Computed values

Formula  Case  Theory  Remark  log10(k_f/s⁻¹) with zero-point energy correction at 125 °C  log10(k_f/s⁻¹) with zero-point energy correction at 400 °C  Decadic logarithm of the ZPVE-corrected rate constant of the reverse reaction in s⁻¹ at 125 °C  Decadic logarithm of the ZPVE-corrected rate constant of the reverse reaction in s⁻¹ at 400 °C
Si dangling bond back-bonded to three O atoms near the Si(001)/SiO2 interface, model 2  2.6 Å into the amorphous SiO2 from interface 1, total charge 0, reaction: Si-H + HF → Si-F + H2  HSE06 + transition-state theory with a kT/h prefactor  one path at one site in one model; not checked against measurements  -6.4  1.7  -22.6  -7.9
a Si dangling bond (backed by three Si) near the interface of SiO2 on Si0.75Ge0.25(001) strained to Si  0.8 Å into the Si0.75Ge0.25 from interface 2, total charge 0, reaction: Si-H + HF → Si-F + H2  HISS + transition-state theory with a kT/h prefactor  one path at one site in one model; not checked against measurements  -6.6  1.6  -11.4  -1.2
a regular Si-O bond near the interface of SiO2 on the polar faces of 4H-SiC  1.7 Å into the amorphous SiO2 from interface 1, the Si face, (0001), of 4H-SiC against SiO2, total charge 0, reaction: Si-O + H2 → Si-H + H-O  RPBE + transition-state theory with a kT/h prefactor  one path at one site in one model; not checked against measurements  -21.5  -7.2  1.4  6.3
an O vacancy near the interface of HfO2/SiO2 on Si(001)  4.5 Å into the amorphous HfO2 from interface 2, the first interface of SiO2 with HfO2, total charge 0, reaction: the O vacancy + H2 → 2 H on its cations  HSE06 + transition-state theory with a kT/h prefactor  one path at one site in one model; not checked against measurements  9.7  11.3  -11.6  -1.3